{"compound": "amorphous In-Ga-Zn oxide (In:Ga:Zn = 1:1:2)", "system": "H atom (neighbours Zn at 1.73 Å (which has 3 O), Zn at 1.96 Å (4 O); nearest O at 2.28 and 2.52 Å) at interstitial H (charge 0; as H on metal; nearest metals Zn at 1.7 Å, Zn at 2.0 Å, Ga at 2.6 Å, Ga at 3.3 Å and In at 3.3 Å)", "method": "DFT-r2SCAN", "remark": "a learned potential made the glass; the structure isn't a minimum in HSE06; this form is never the stable one in HSE06", "net s spin on the atom (in its PAW sphere) [electrons]": 0.195}
{"compound": "InGaZnO₄ in the amorphous phase", "system": "In atom (neighbours O at 2.13, 2.13, 2.18, 2.20, 2.23 and 2.37 Å; nearest metal Ga at 2.99 Å; 4.37 Å from the defect) at interstitial H (charge 0; as H on metal; nearest metals Zn at 1.7 Å, In at 2.2 Å, Ga at 2.7 Å, Ga at 3.1 Å and Ga at 3.2 Å)", "method": "DFT-r2SCAN", "remark": "a learned potential made the glass; the structure isn't a minimum in HSE06; this form is never the stable one in HSE06", "net s spin on the atom (in its PAW sphere) [electrons]": -0.001, "net p spin on the atom (in its PAW sphere) [electrons]": -0.001, "net d spin on the atom (in its PAW sphere) [electrons]": 0.000}
{"compound": "amorphous oxide of In and Zn in the atomic ratio 1:2", "system": "In atom (neighbours O at 2.10, 2.10, 2.12, 2.13, 2.37 and 2.52 Å; nearest metal In at 3.05 Å; 4.2 Å from the defect) at an O vacancy (charge +1; the missing O was bonded to 2 In and 2 Zn; nearest metals In at 1.8 Å, Zn at 2.0 Å, In at 2.6 Å, Zn at 3.0 Å and Zn at 3.0 Å)", "method": "HSE06 on r2SCAN geometries", "remark": "a learned potential made the glass; this form is never the stable one in HSE06", "net s spin on the atom (in its PAW sphere) [electrons]": 0.001, "net p spin on the atom (in its PAW sphere) [electrons]": 0.000, "net d spin on the atom (in its PAW sphere) [electrons]": 0.001}
{"compound": "amorphous In-Ga-Zn oxide (In:Ga:Zn = 10:1:1)", "system": "In atom (neighbours O at 2.08, 2.08, 2.09, 2.20 and 2.21 Å; nearest metal Zn at 3.02 Å; 4.16 Å from the defect) at an O vacancy (charge +1; the missing O was bonded to 2 Ga and 1 Zn; nearest metals Ga at 1.8 Å, Ga at 1.9 Å, Zn at 2.1 Å, Ga at 3.2 Å and In at 3.5 Å)", "method": "DFT-r2SCAN", "remark": "a learned potential made the glass; it may ionize in a larger cell; this form is never the stable one in HSE06", "net s spin on the atom (in its PAW sphere) [electrons]": 0.005, "net p spin on the atom (in its PAW sphere) [electrons]": 0.003, "net d spin on the atom (in its PAW sphere) [electrons]": 0.001}
{"compound": "amorphous In-Ga-Zn-O (In:Ga:Zn = 4:1:1)", "system": "In atom (neighbours O at 2.07, 2.11, 2.13, 2.17, 2.19 and 2.47 Å; nearest metal In at 3.23 Å; 5.08 Å from the defect) at an O vacancy holding one H (charge 0; as H on metal; the missing O was bonded to 3 In and 1 Zn; nearest metals In at 1.9 Å, Ga at 1.9 Å, In at 2.5 Å, In at 3.0 Å and Zn at 3.0 Å)", "method": "DFT-r2SCAN", "remark": "a learned potential made the glass; the structure isn't a minimum in HSE06; it may ionize in a larger cell; this form is never the stable one in HSE06", "net s spin on the atom (in its PAW sphere) [electrons]": 0.001, "net p spin on the atom (in its PAW sphere) [electrons]": 0.000, "net d spin on the atom (in its PAW sphere) [electrons]": 0.000}
{"compound": "amorphous oxide of In and Ga in the atomic ratio 1:1", "system": "In atom (neighbours O at 2.14, 2.17, 2.18, 2.24, 2.27 and 2.37 Å; nearest metal Ga at 2.99 Å; 3.95 Å from the defect) at an O vacancy (charge +1; the missing O was bonded to 2 In and 1 Ga; nearest metals In at 2.1 Å, In at 2.3 Å, Ga at 3.3 Å, In at 3.4 Å and In at 3.6 Å)", "method": "LAK on r2SCAN geometries", "remark": "a learned potential made the glass; it may ionize in a larger cell; this form is never the stable one in HSE06", "net s spin on the atom (in its PAW sphere) [electrons]": 0.004, "net p spin on the atom (in its PAW sphere) [electrons]": 0.000, "net d spin on the atom (in its PAW sphere) [electrons]": 0.000}
{"compound": "amorphous In-Ga-Zn oxide (In:Ga:Zn = 2:3:1)", "system": "O atom (neighbours Ga at 1.86 Å (which has 4 O), Zn at 1.93 Å (4 O), In at 2.11 Å (4 O); 2.98 Å from the defect) at an O vacancy (charge +1; the missing O was bonded to 1 In and 2 Ga; nearest metals Ga at 1.8 Å, In at 1.9 Å, Ga at 2.8 Å, Ga at 3.2 Å and Ga at 3.6 Å)", "method": "LAK on r2SCAN geometries", "remark": "a learned potential made the glass; this form is never the stable one in HSE06", "net s spin on the atom (in its PAW sphere) [electrons]": 0.006, "net p spin on the atom (in its PAW sphere) [electrons]": 0.061}
{"compound": "amorphous oxide of In and Ga in the atomic ratio 1:5", "system": "In atom (neighbours O at 2.06, 2.09, 2.14, 2.19, 2.34 and 2.45 Å; nearest metal Ga at 3.17 Å; 5.13 Å from the defect) at an O vacancy (charge +1; the missing O was bonded to 3 Ga; nearest metals Ga at 1.7 Å, Ga at 1.9 Å, Ga at 2.2 Å, Ga at 3.4 Å and Ga at 3.5 Å)", "method": "HSE06 on r2SCAN geometries", "remark": "a learned potential made the glass; this form is never the stable one in HSE06", "net s spin on the atom (in its PAW sphere) [electrons]": 0.003, "net p spin on the atom (in its PAW sphere) [electrons]": 0.001, "net d spin on the atom (in its PAW sphere) [electrons]": 0.000}
{"compound": "amorphous In-Ga-Zn-O (In:Ga:Zn = 1:4:1)", "system": "Ga atom (neighbours O at 1.87, 1.88, 1.91 and 1.93 Å; nearest metal In at 2.76 Å; 2.37 Å from the defect) at an O vacancy (charge +1; the missing O was bonded to 1 In, 2 Ga and 1 Zn; nearest metals In at 2.1 Å, Ga at 2.4 Å, Zn at 2.6 Å, Ga at 2.8 Å and Zn at 3.2 Å)", "method": "LAK on r2SCAN geometries", "remark": "a learned potential made the glass; this form is never the stable one in HSE06", "net s spin on the atom (in its PAW sphere) [electrons]": 0.017, "net p spin on the atom (in its PAW sphere) [electrons]": 0.021, "net d spin on the atom (in its PAW sphere) [electrons]": 0.013}
{"compound": "amorphous In-Ga-Zn oxide (In:Ga:Zn = 1:3:6)", "system": "O atom (neighbours Ga at 1.80 Å (which has 3 O), Ga at 1.89 Å (4 O), Zn at 2.13 Å (4 O); 2.6 Å from the defect) at an O vacancy (charge +1; the missing O was bonded to 1 Ga and 3 Zn; nearest metals Ga at 1.8 Å, Zn at 1.9 Å, Zn at 2.1 Å, Zn at 2.6 Å and Ga at 3.1 Å)", "method": "DFT-r2SCAN", "remark": "a learned potential made the glass; this form is never the stable one in HSE06", "net s spin on the atom (in its PAW sphere) [electrons]": 0.011, "net p spin on the atom (in its PAW sphere) [electrons]": 0.077}
{"compound": "amorphous In-Zn oxide (In:Zn = 5:1)", "system": "O atom (neighbours Zn at 1.93 Å (which has 4 O), In at 2.08 Å (5 O), In at 2.30 Å (6 O); 2.66 Å from the defect) at an O vacancy (charge +1; the missing O was bonded to 3 In; nearest metals In at 2.0 Å, In at 2.0 Å, In at 2.3 Å, Zn at 3.4 Å and Zn at 3.5 Å)", "method": "LAK on r2SCAN geometries", "remark": "a learned potential made the glass; it may ionize in a larger cell; this form is never the stable one in HSE06", "net s spin on the atom (in its PAW sphere) [electrons]": 0.006, "net p spin on the atom (in its PAW sphere) [electrons]": 0.059}
{"compound": "amorphous In-Ga-Zn-O (In:Ga:Zn = 2:1:2)", "system": "In atom (neighbours O at 2.08, 2.13, 2.13, 2.17, 2.34 and 2.50 Å; nearest metal Ga at 2.88 Å; 5.6 Å from the defect) at an O vacancy (charge +1; the missing O was bonded to 1 In, 1 Ga and 1 Zn; nearest metals In at 2.1 Å, Zn at 2.2 Å, Ga at 2.5 Å, Zn at 3.4 Å and Zn at 3.5 Å)", "method": "LAK on r2SCAN geometries", "remark": "a learned potential made the glass; it may ionize in a larger cell; this form is never the stable one in HSE06", "net s spin on the atom (in its PAW sphere) [electrons]": 0.003, "net p spin on the atom (in its PAW sphere) [electrons]": 0.002, "net d spin on the atom (in its PAW sphere) [electrons]": 0.001}